Simulation summary

- ThRu2B2 (Fddd, orthorhombic), (011) slab: GGA-PBEsol γ_surf 2.41 J m⁻²